At the DFT-PBEsol level, the C1 Hf3 N2(001) surface [Immm] (4.8 Å film) shows a mean density of states in a window of roughly ±0.2 eV centred on E_F of 0.466 states/eV per atom.

At the DFT-PBEsol level, the (100) surface of Au2InSn [Pmn21] (6.1 Å film) (remark: doubtful) shows a mean density of states in a window of roughly ±0.2 eV centred on E_F of 0.363 states/eV per atom.